At the optPBE-vdW level, GaAlB<sub>2</sub>Sb<sub>4</sub> (No. 25) shows a lowest zone-center optical phonon frequency (negative if imaginary) of 63.38 1/cm.
According to r2SCAN, InScGe<sub>2</sub>O<sub>7</sub> (No. 5) has a lowest zone-center optical phonon frequency (negative if imaginary) of 60.89 1/cm, an average high-frequency dielectric constant of 3.583 and a long-wavelength index of refraction (isotropic average) of 1.893.
At the PBEsol level, CsKS<sub>2</sub> (No. 44) shows a lowest zone-center optical phonon frequency (negative if imaginary) of 73.70 1/cm, an average high-frequency dielectric constant of 3.100 and a long-wavelength index of refraction (isotropic average) of 1.761.
At the r²SCAN+D3(BJ) level, ZnCd<sub>2</sub>S<sub>3</sub> (No. 36) shows a lowest zone-center optical phonon frequency (negative if imaginary) of 46.83 1/cm, an average high-frequency dielectric constant of 5.418 and a long-wavelength index of refraction (isotropic average) of 2.328.